Computed values

harmonic transition-state theory on rev-vdW-DF2 predicts that SiH4* → SiH3* + H* on Si-terminated PtSi(011) (b < a < c) with 17.7 Pt nm⁻² preadsorbed (1.58 nm² cell) (remark: this method missed its lab check on clean surfaces' barriers; the saddle has no imaginary mode on a rigid slab) has a log10 of the reactive sticking coefficient at 300 °C of -0.7.
LAK on r2SCAN geometries predicts that lithium-doped CdTe (F-43m) with a dopant concentration of 4.5×10²⁰ atoms/cm³ (3.12% of the cadmium replaced) (periodic array of neutral dopants, at the undoped r2SCAN+rVV10 lattice, no spin-orbit coupling) (remark: not checked against measurements) has a free-hole count per dopant of 1.
PBEsol on rescaled r2SCAN geometries gives an unsupported (11-20) film with a thickness of 0.61 nm, made of Cu2Al3 [P-3m1] (3 atomic layers, 300 K, current along [1-100]) (remark: not checked against measurements) a width-normalized ballistic conductance of 5.93 G₀/nm, an area-specific ballistic conductance G_bal/A of 0.748 ×10¹⁵ S/m², a (G_bal/A)/(G_bal/A)_bulk of 1.26 and a CRTA conductivity divided by the bulk value at identical τ of 1.13.
DD-PBE0 on HSE06 geometries predicts that a Lu-for-Hf substitution paired with a S-for-O substitution (LuHf–SO) in monoclinic HfO2 (charge 0, spin 1/2, on the O site with 3 Hf at a mean 2.08 Å, about C1 symmetry, nucleus: Hf with 6 O at 2.05 to 2.23 Å and 1 S at 2.44 Å, 2.44 Å from the atom with the most spin) (remark: this charge is never the stable one) has a spin-up minus spin-down electron count in the atom's Voronoi cell of 0.011 electrons.